Simulation summary

r2SCAN shifted to the HSE06 gap run on yttrium silver tin sulfide (Y3Ag3SnS8) (space group No. 166) finished: refractive index at 589 nm (across c) = 2.75, refractive index at 589 nm (along c) = 2.63
r2SCAN+U+rVV10 run on potassium sodium chromium chloride (K3NaCr2Cl9) (space group No. 164) finished: quadrupole coupling size (Cr) = 20.1 MHz, highest NQR line (Cr) = 10.0 MHz
r2SCAN+rVV10 run on Ba2Sb4SiS10 (space group No. 135) finished: hole mass (in the ab plane) = 1.2 m_e, hole mass (along c) = 0.76 m_e
DFT (r2SCAN) run on intermetallic Ca2YPt4Ga3 (space group No. 115) finished: reflectance (450 nm) = 49 %, reflectance (550 nm) = 47 %, reflectance (633 nm) = 57 %, reflectance (650 nm) = 58 %
r2SCAN+U run on barium lanthanum iron oxide (BaLaFe2O6) (space group No. 225) finished: electrons per atom (filled shells, Ba 5p) = 5.9, band centre from the Fermi level (filled shells, Ba 5p) = -10.71 eV, electrons per atom (filled shells, La 5d) = 1.1, band centre from the Fermi level (filled shells, La 5d) = -3.47 eV, electrons per atom (filled shells, La 4f) = 0.2, band centre from the Fermi level (filled shells, La 4f) = -2.56 eV
DFT (r2SCAN) run on intermetallic LaNiRhGa (space group No. 160) finished: bulk modulus = 86 GPa
r2SCAN+rVV10 run on sodium cerium hafnium selenide (Na2CeHfSe4) (space group No. 10) finished: volume = 24.5 Å³ per atom
DFT (r2SCAN) run on tantalum tin antimonide (Ta6SnSb) (space group No. 200) finished: nearest neighbours (Ta–Ta) = 2.63 Å, nearest neighbours (Ta–Sb) = 2.95 Å, nearest neighbours (Ta–Sn) = 2.96 Å
r2SCAN+U+rVV10 run on MoOBr2 (space group Immm) finished: nearest neighbours (Mo–O) = 1.90 Å, nearest neighbours (Mo–Br) = 2.62 Å
hybrid DFT (HSE06) run on RbNaN4 (space group I41/amd) finished: sizes of the largest moments within atomic spheres (N) = 0.16 μB
DFT (r2SCAN) run on CaAl2Sn2 (space group P-3m1), 119Sn Mössbauer spectrum finished: isomer shift against CaSnO3 or SnO2 (Sn) = 1.85 mm/s, quadrupole splitting (Sn) = 0.04 mm/s, field gradient Vzz (Sn) = -0.53 ×10²¹ V/m², field gradient's asymmetry (Sn) = 0.00
r2SCAN+rVV10 run on lead oxide (PbO) (space group No. 31) finished: hole density of states mass = 1.9 m_e, effective density of valence states at 300 K = 6.3e+19 per cm³, distance to the next valence band = 1.18 eV
DFT (r2SCAN) run on intermetallic Ca4Ag3Sn (space group No. 166) finished: elastic constant (C11) = 76.9 GPa, elastic constant (C12) = 27.9 GPa, elastic constant (C13) = 20.9 GPa, elastic constant (C33) = 74.9 GPa, elastic constant (C44) = 21.2 GPa, elastic constant (C14) = -6.5 GPa
DFT (r2SCAN) run on intermetallic Pd4Zn3 (space group No. 148) finished: absorption of a small sphere in water (400 to 700 nm) = 22 μm²/μm³, absorption of a small sphere in water (700 to 1350 nm) = 5.2 μm²/μm³
DFT (r2SCAN) run on lanthanum rhodium gallium boride (La2Rh5GaB2) (space group No. 127) finished: colour CIELAB (L*) = 73, colour CIELAB (a*) = 0.00, colour CIELAB (b*) = 2, colour CIELAB (C*) = 2
DFT (r2SCAN) run on calcium platinum germanide (CaPtGe) (space group No. 14) finished: resistivity times mean free path along worst axis = 59.2 ×10⁻¹⁶ Ω m²
DFT (r2SCAN) run on intermetallic La2YAg3 (space group No. 123) finished: colour CIELAB (L*) = 73, colour CIELAB (a*) = 4, colour CIELAB (b*) = -1, colour CIELAB (C*) = 4
DFT (r2SCAN) run on SrNi2Sn (space group P63/mmc) finished: mean Bader charge (Sr) = 1.37 e, mean Bader charge (Ni) = -0.55 e, mean Bader charge (Sn) = -0.27 e
r2SCAN+rVV10 run on Rb3PaU2S6 (space group C2/m) finished: states at Fermi level with spin-orbit coupling = 0.29 per eV per atom
r2SCAN+rVV10 run on silver indium gallium selenide (Ag2InGaSe4) (space group No. 82) finished: gap slope with pressure = 34.2 meV/GPa, calculated gap slope with log volume = -1.96 eV, calculated least direct gap slope with log volume = -1.96 eV, hydrostatic bulk modulus = 57.3 GPa
hybrid DFT (HSE06) run on Ba6Mg7H26 (space group Immm) finished: calculated least direct gap = 4.32 eV, calculated band gap with spin-orbit coupling = 3.99 eV
r2SCAN+rVV10 run on C4H7CuNO5 (space group No. 14) finished: bulk over shear modulus = 2.18, longitudinal sound speed = 4.22 km/s, transverse sound speed = 2.25 km/s, mean sound speed = 2.51 km/s, Debye temperature = 360 K, minimum lattice thermal conductivity = 1.1 W/(m K)
DFT (r2SCAN) run on PbCuAsO4 (space group P-1) finished: mean Bader basin volume (Pb) = 23.5 Å³, mean Bader basin volume (Cu) = 17.4 Å³, mean Bader basin volume (As) = 7.5 Å³, mean Bader basin volume (O) = 14.7 Å³
DFT (r2SCAN) run on intermetallic Pd8AuGa2 (space group No. 71) finished: interband ε2 (3 eV) = 11, interband ε2 (5 eV) = 4.7